Simulation summary

the reaction SiI* → I* + Si* on Si-terminated HfSi(210) (axes b < c < a) by rev-vdW-DF2 -> Si-I distance in the transition state (breaking bond) 3.13 Å, magnitude of the transition state's imaginary frequency (rigid slab) 24 cm-1, net Bader charge on the adsorbate in the transition state -0.74 e, zero-point correction to the forward barrier -0.01 eV